Simulation summary

RuAl (Pm-3m), randomly placed Rh atoms on Ru sites, 6.1 per 100 lattice sites, or 12% of the Ru sites by DFT (PBEsol) => typical spacing from one rhodium atom to the closest other rhodium atom 3.79 Å, typical separation of Rh from its nearest Ru neighbour 2.97 Å, typical separation of Rh from its nearest Al neighbour 2.58 Å, typical spacing from one ruthenium atom to the closest other ruthenium atom 2.97 Å, typical separation of Ru from its nearest Al neighbour 2.57 Å, typical spacing from one aluminum atom to the closest other aluminum atom 2.96 Å